AlB4N5 [Imm2], +1% biaxial strain in the (001) plane by PBEsol → frequency of the lowest Γ-point optical mode (negative values denote imaginary frequencies) 296.2 cm^-1, directionally averaged lattice thermal conductivity κL at 300 K 176.2 W/m-K, direction-averaged lattice contribution to the thermal conductivity at 300 K with every element isotopically pure 199.3 W/m-K
Cu2ZnCl4 [P-42m], on the lattice of Cu2ZnBr4 by r²SCAN → frequency of the lowest Γ-point optical mode (negative values denote imaginary frequencies) 37.59 cm^-1
CsPb2F5 [I4/mmm] by r²SCAN → frequency of the lowest Γ-point optical mode (negative values denote imaginary frequencies) 52.05 cm^-1, mean electronic dielectric constant ε∞ 3.120, directionally averaged long-wavelength refractive index 1.766, birefringence Δn (ne − no) -0.090
NbPt2 [Immm], +1.6% biaxial strain in the (001) plane, other dimensions held by SOGGA11 → frequency of the lowest Γ-point optical mode (negative values denote imaginary frequencies) 92.61 cm^-1
Ti2Ag2InGa [P-6m2] by PBEsol → frequency of the lowest Γ-point optical mode (negative values denote imaginary frequencies) 50.94 cm^-1, basal-plane resistivity due to electron-phonon scattering at 300 K 108.9 μΩ cm, phonon contribution to the c-axis resistivity at 300 K 19.27 μΩ cm, electron-phonon interaction constant lambda 0.474, electron mean free path λ (300 K) 2.739 nm
ordered Hg0.5Zn0.5Se [Cm], at 2 GPa by Stillinger-Weber (force field) → frequency of the lowest Γ-point optical mode (negative values denote imaginary frequencies) 50.51 cm^-1
ordered Zr0.25Ti0.75S2 [R-3m], at 6 GPa by optB88-vdW (remark: doubtful) → frequency of the lowest Γ-point optical mode (negative values denote imaginary frequencies) 64.21 cm^-1
LaInC [P4/nmm] by PBEsol → frequency of the lowest Γ-point optical mode (negative values denote imaginary frequencies) -65.24 cm^-1